Simulation summary

With SCAN+rVV10, we obtain for ordered Sr0.5Ca0.5O (P4/mmm) a computed energy gap of 3.8 eV.
Calculations on Hf2TaVS4Se4 (C2/m) with HSE06+D3(BJ) (remark: doubtful) yield a computed energy gap of 0.3 eV.
With PBEsol, we obtain for BaAg2Sn2 (Fmmm) a computed energy gap of 0.0 eV.
With PBEsol+DMFT, we obtain for NbV5N3 (Cm) a computed energy gap of 0.0 eV.